Simulation summary

Crystal; Space group; System; Theory; Result; measured
La15Ni20HP20O10; I4; no spin; r2SCAN; "density 6.31 g/cm³; cohesive energy 5.47 eV/atom; states at Fermi level 0.397 per eV per atom"; -
Ni₃As₂O₈; Cmce; -; r2SCAN+U+rVV10; "density 5.58 g/cm³; energy above competing phases -20 meV/atom"; Ni3As2O8 (xanthiosite, P21/c): density 5.388 g/cm³ (X-ray density)
Au₄Ca₂Ba; Immm; -; r2SCAN; "density 8.97 g/cm³; energy above competing phases 1 meV/atom; cohesive energy 3.67 eV/atom; states at Fermi level 0.38 per eV per atom"; -
ZnCa₂AsN; P4/mmm; -; r2SCAN+rVV10; "density 4.26 g/cm³; energy above competing phases 80 meV/atom; cohesive energy 3.79 eV/atom; states at Fermi level 0.06 per eV per atom"; -
Ga₅Ni₃Zr₂; Ibam; -; r2SCAN; "density 7.80 g/cm³; energy above competing phases 54 meV/atom; cohesive energy 4.49 eV/atom; states at Fermi level 0.48 per eV per atom"; -
BeCsP; P4/nmm; -; r2SCAN; "density 2.96 g/cm³; energy above competing phases 156 meV/atom; cohesive energy 3.07 eV/atom; states at Fermi level 0.31 per eV per atom"; -
Pd₅GeBi; P4/mmm; -; r2SCAN; "density 11.47 g/cm³; energy above competing phases -1 meV/atom; cohesive energy 4.18 eV/atom; states at Fermi level 0.39 per eV per atom"; -
FeTe₂; Pnnm; -; LAK; "density 6.20 g/cm³; states at Fermi level 0.12 per eV per atom"; FeTe2 (frohbergite, Pnnm): density 8.067 g/cm³ (calculated from X-ray cell)